Computed values

formula & space group & system & theory & result \\
\hline
Ba4Sr4Ca5 & I4/m & (100) surface, 22.2 Å film & AM05 & density of states within about 0.2 eV of the Fermi level 1.475 states/eV per atom \\
tetragonal samarium rhodium germanide (SmRh2Ge2) & #139 & - & HISS & density of states within about 0.2 eV of the Fermi level 0.269 states/eV per atom; spin polarisation near the Fermi level 22.77 %; largest spin moment on one atom 5.860 μB \\